Computed values

When MnHg2Te3 (space group Cm) (+3% shear strain between [010] and [001]) is calculated with LDA, the mean nearest-neighbour distance is 2.690 Å, the minimum first-shell coordination distance d_min of Mn is 2.611 Å and the distance from Mn to its farthest first-shell neighbor is 2.667 Å.
When orthorhombic GeSiO4 (space group Cmmm) (-1.5% biaxial strain in the (001) plane) is calculated with PET-OMat-S+D3(BJ) (machine-learned potential), the ΔE vs. the undeformed cell is 5.527 meV atom⁻¹ and the average in-plane stress (tensile positive) is -7.022 GPa.
When tetragonal tungstia (space group P4/ncc) (+3.6% biaxial strain in the (001) plane, other dimensions held) is calculated with r2SCAN, the average in-plane stress (tensile positive) is 10.62 GPa.
We ran PBEsol on tetragonal Zr2TiSiO8 (space group I-4m2) and found that its wavenumber of the lowest-lying optical phonon at the Brillouin zone centre (negative if imaginary) is 107.2 cm^-1.